DFT results

TaPbSeS [C2/m] by r2SCAN → volume 23.2 Å³/atom
trigonal CuNi3Ca2Si2 [#156], neutral nitrogen at an interstitial site, simulation box of 32 atoms by PBEsol → density of states within about 0.4 eV of the Fermi level 0.493 states/eV per atom
orthorhombic GaPd2GdSi2 [#65] by PET-OMat-S (machine-learned potential) → bulk modulus 112 GPa
Sr5N2S2 [C2/m] by r2SCAN → electron effective mass 0.32 m_e
tetragonal Pd9WMg2 [#123], neutral magnesium vacancy, relative to the pure elements, supercell of 48 atoms by r2SCAN → formation energy 3.30 eV
AgTlO2 [R-3m], (11-20) surface, 3.4 Å film by HSE06 → theoretical smallest direct gap 1.987 eV
orthorhombic SnPb3S2Se2 [#25], arsenic dopant on a selenium site (next to 6 Pb), 1-in-8 replacement by r2SCAN → lattice constant a 4.286 Å, lattice constant b 6.038 Å, lattice constant c 8.505 Å, mean distance from the doped site to its 6 nearest neighbours 2.981 Å, change in volume per atom -0.961 %
InPt3Rh, thin (001)-oriented layer, ~8 Å thick ({110} of the parent tetragonal lattice), outermost In replaced by Al by PBEsol → mean distance to the nearest neighbour 2.664 Å, height between the outermost atoms 5.748 Å, distance from a replaced site to the nearest atom of the rest of the film 2.573 Å
Ti3VFe4 [P4/mmm] by PBEsol+DMFT → largest lasting moment of a d shell in the paramagnet 0.530 μB, largest instantaneous moment of a d shell 1.905 μB
monoclinic ZnCdGeO4 [#8], nitrogen dopant on an oxygen site (site 4 of 8), 6.25% N doping by PBEsol → net spin moment of the cell 1 μB, largest spin moment on one atom 0.425 μB
monoclinic Ti6C3O2 [#12] by MACE-MPA-0 (machine-learned potential) → volume 11.0 Å³/atom
tetragonal ordered In0.25Ga0.75N [#115], neutral antisite gallium on the indium sublattice, relative to the pure elements, supercell of 32 atoms by PBEsol → formation energy -1.25 eV
Ca3MnGa3Ge2, (10-10) film, about 12 Å thick (on the ordered crystal's own axes) by r2SCAN → magnetic moment 0.42 μB/atom
RhAl3 [P42/mnm], neutral Al vacancy (8-fold site), 32-atom cell, Rh-rich by r2SCAN → formation energy 0.95 eV
hexagonal In5Ba3 [#194], neutral antisite indium on the barium sublattice (18-fold site), in the barium-rich limit, using a cell of 32 atoms by r2SCAN+SOC → formation energy 2.81 eV
tetragonal MnTiSc2Si2 [#115] by r2SCAN (remark: doubtful) → formation energy -0.73 eV/atom
trigonal AlSiO3 [#162] by HSE06 → shear modulus (Hill average) 97.56 GPa, Young's modulus (Hill average) 245.2 GPa, elastic constant C11 387.1 GPa, elastic constant C12 102.1 GPa, elastic constant C13 76.30 GPa, elastic constant C33 259.2 GPa
half-Heusler RhThSb by HSEsol → theoretical smallest direct gap 1.686 eV
monoclinic Au2AgK3As2 [#12] by HSE06 → elastic Debye temperature 142.9 K
orthorhombic Sn2Pd8Pt [#71], (001) face, film thickness 17.8 Å by LDA (remark: doubtful: it includes the strain energy of another functional's geometry) → surface energy 1.84 J/m2
aluminium (Al), thin (10-11)-oriented layer, slab thickness of about 11 Å by r2SCAN → work function 4.16 eV
hexagonal TlY2RbS4 [#187], (11-20) face, film thickness 10.0 Å by r2SCAN → electron affinity 1.98 eV
monoclinic NaSeAsS [#9], magnesium dopant on a sodium site, 1-in-8 replacement by HSE06 → theoretical gap between filled and empty levels 0.000 eV
rhombohedral Al4InP4Sb [#160], neutral phosphorus vacancy (site 1 of 4), relative to the pure elements, supercell of 40 atoms by PBEsol → formation energy 2.16 eV